Formula & System & Method & Remark & Base-10 logarithm of the equilibrium fractional coverage of the intact adsorbate at 250 °C, without reactions \\
\hline
HfO2(-111) (monoclinic, chlorinated, terminal Cl 2.3/nm², bridging Cl 6.9/nm²) & aniline adsorbed, 1.31 nm² cell, gas at 10 Pa & transition-state theory on ωB97M-V//r2SCAN+rVV10 & not checked against measurements; includes the strain of a crowded layer & -6.8 \\